α-cristobalite SiO₂(101) surface with 4.9 single silanol groups per nm², band of the rock of CH3 bonded to Al (mixed with the motion of the slab's own bonds; antisymmetric Al-O stretch of O bonded to two Al and C; the lower in wavenumber of 2 such; 6 modes per cell) at the reacting site after the step O-SiMe3* + [AlMe2(OiPr)]2 → O-Al2Me3(OiPr)2* + SiMe4 (earlier: SiMe3(NMe2) binds at O-H and loses NMe2 as HNMe2), lateral cell size 1.6 nm²
functional: GGA-PBEsol
remark: not checked against measurements; the product may have lower forms; less sure, as it couples to atoms that were held; rough, from few k-points
in-plane infrared intensity I_x + I_y per cell: 400 km/mol